r²SCAN+rVV10 predicts that monoclinic OsSbSe [P21/c, No. 14] has a LTC in the direction of easiest heat flow at 300 K from the phonon Boltzmann equation at the r2SCAN level of 25.88 W m-1 K-1 and an isotope effect P = κ_pure/κ_nat − 1 on the lattice thermal conductivity at 300 K in vdW-corrected r2SCAN of 3.5 %.
DFT (r2SCAN) predicts that hexagonal Rh7B3 [P63mc, No. 186] has a volume of 11.6 Å^3/atom.
r²SCAN+U+rVV10 predicts that trigonal TiTlSbO6 [P312, No. 149] has a bulk modulus K of 159 GPa.
DFT (r2SCAN) predicts that shandite (Pb2Ni3S2) has a degree of current spin polarization (negative when minority-spin dominated) of 0.00 %, a minimum directional plasma frequency of 1.91 eV, a highest Drude plasma frequency along any direction of 2.09 eV, a ρ × λ of 35.1 10⁻¹⁶ Ω m², a best-axis ρλ product of 32.5 10⁻¹⁶ Ω m² and a resistivity × electron MFP, worst axis of 41.9 10⁻¹⁶ Ω m².
DFT-PBEsol predicts that a (170) slab of orthorhombic Co2Sc3Ge3 [Cmcm, No. 63] (nonmagnetic calculation) has a surface energy per unit area of 1.51 J/m².
DFT (r2SCAN) predicts that trigonal Ni9Fe2Sb [P-3m1, No. 164] has a net magnetic moment μ of 0.97 μB/atom.
DFT (r2SCAN) predicts that trigonal PdBiSbO6 [P312, No. 149] has a LTC in the direction of easiest heat flow at 300 K from the phonon Boltzmann equation at the r2SCAN level of 7.67 W m-1 K-1.
r²SCAN+rVV10 gives BaAu2Sn2 [P4/nmm] a net magnetic moment μ of 0.00 μB/atom.
r²SCAN+D4 gives rhombohedral Sc2SiI2 [R-3m, No. 166] a computed E_gap of 0.00 eV.
DFT (r2SCAN) predicts that CuCrTiSe4 [Imma] has a formation energy from the elements of -0.93 eV atom⁻¹.
time-dependent r²SCAN predicts that cubic Al5In3O12 [Ia-3d, No. 230] has an energy loss at the strongest EEL peak by time-dependent density functional theory of 24.3 eV.
r²SCAN+rVV10 gives a (110) slab of tetragonal WTa4 [I4/m, No. 87] a surface energy per unit area of 3.14 J/m².